{"formula": "alpha-cuprous aluminum chloride", "xc": "r2SCAN+rVV10", "shear modulus [GPa]": 10, "Young's modulus [GPa]": 25}
{"formula": "orthorhombic YTh2GeSi4", "sg": "Amm2, #38", "xc": "hybrid DFT (HSE06)", "computed band gap [eV]": 0.00}
{"formula": "monoclinic Hf3TiO2(AsO4)4", "sg": "Cm, #8", "case": "point defect V_O (q = 0), O-rich chemical potentials", "xc": "DFT (r2SCAN)", "formation energy [eV]": 1.80}
{"formula": "hexagonal YZrOs4 intermetallic", "sg": "P63mc, #186", "case": "(11-20)-oriented surface", "xc": "DFT (r2SCAN)", "work function [eV]": 4.15}
{"formula": "orthorhombic HgCd3Te2Se2", "sg": "Pmn21, #31", "xc": "r2SCAN+rVV10", "magnetic moment [μB per atom]": 0.00}
{"formula": "tetragonal strontium aluminum silicide (SrAl47Si16)", "sg": "I4/mmm, #139", "xc": "DFT (r2SCAN)", "magnetic moment [μB per atom]": 0.00}
{"formula": "Sr2CaAs4", "sg": "Fdd2", "xc": "r2SCAN+rVV10", "magnetic moment [μB per atom]": 0.00}
{"formula": "A15 V3Ge", "xc": "DFT (r2SCAN)", "shear modulus [GPa]": 67, "Young's modulus [GPa]": 181}
{"formula": "monoclinic NiIrPt3Cu9Ga2", "sg": "Pm, #6", "xc": "r2SCAN+rVV10", "shear modulus [GPa]": 63, "Young's modulus [GPa]": 170}
{"formula": "PtCuBe2", "sg": "Fm-3m", "case": "interstitial H", "xc": "DFT (r2SCAN)", "binding energy of one added H atom [eV]": -1.17, "volume that one added H atom takes up [Å³]": 3.8}
{"formula": "trigonal aluminum oxide (Al6O)", "sg": "P3m1, #156", "xc": "r2SCAN+rVV10", "volume [Å³ per atom]": 14.3}
{"formula": "cubic neodymium tantalum carbide (NdTa26C27)", "sg": "Fm-3m, #225", "xc": "DFT (r2SCAN)", "density [g/cm³]": 14.06, "energy above competing phases [meV/atom]": 38, "states at Fermi level [per eV per atom]": 0.29}
{"formula": "Na3AuO2", "sg": "Ibam", "case": "(122) surface", "xc": "DFT (r2SCAN)", "remark": "may be polar", "surface energy [J/m²]": 0.68}
{"formula": "trigonal Ni2Si (dinickel silicide)", "sg": "P-3m1, #164", "case": "(10-12)-oriented surface, nonmagnetic calculation", "xc": "DFT (r2SCAN)", "remark": "perhaps lowered by a distortion", "surface energy [J/m²]": 1.63}
{"formula": "tetragonal Sc2Rh3Cd2 intermetallic", "sg": "I4/mmm, #139", "xc": "DFT (r2SCAN)", "magnetic moment [μB per atom]": 0.00}
{"formula": "monoclinic Ac2CdAs2P2", "sg": "P21, #4", "xc": "DFT (r2SCAN)", "volume [Å³ per atom]": 27.1}